Task: estimate the r2SCAN meta-GGA result for monoclinic SnGa$_{4}$S$_{7}$ (Pc, monoclinic) (+2% biaxial strain in the (001) plane).
Answer: effective mass of electrons 0.36 m_0

Task: estimate the DFT-LDA result for 2H-SnS$_{2}$.
Answer: effective mass of electrons 0.42 m_0